DFT results

compound	symmetry	system	theory	result
GaAlRb<sub>2</sub>S<sub>4</sub>	C2	superlattice with 1/1 periodicity	r²SCAN	volume 31.8 Å³ per atom
Nb<sub>3</sub>Ti<sub>3</sub>Si<sub>2</sub>	P2<sub>1</sub>/m	superlattice with 2/2 periodicity	AM05	theoretical band gap 0.00 eV